First-principles data

a Si vacancy near the interface of SiO2 on the polar faces of 4H-SiC, 3.8 Å into the 4H-SiC from interface 2, the C face, (000-1), of 4H-SiC against SiO2, at a site bonded to 4 C | TASK (remark: one site in one model; a metastable level in HSE06; the defect moves or rebonds away from this site; the same calculation in HSE06 missed its lab check) | +1/-1 trap level above the valence band edge of 4H-SiC 1.45 eV